According to rev-vdW-DF2//r²SCAN+rVV10, the reaction O-Co(C5H5)* + H2 → O-CoH* + CpH (co-reactant's ligand exchange; following O-H* + CoCp2 → O-Co(C5H5)* + CpH; the grafted Co is bonded to one O and one OH of the surface) on α-cristobalite SiO₂(101) surface with a single-silanol density of 4.9 nm⁻² (1.63 nm² surface cell) (remark: r2SCAN+rVV10 missed its lab check on barriers; a spin crossing wasn't calculated; the reference surface isn't in its lowest form) has a ΔE‡ (from the adsorbed state) of 0.68 eV, an Eb,rev referenced to the adsorbed products of 0.08 eV and an effective energy barrier including the desorption step (largest climb from any state to any later state) of 2.23 eV.